When Ti3W3Al2C4 (P-3m1) is calculated with DFT (LDA), the volume is 11.9 Å³/atom.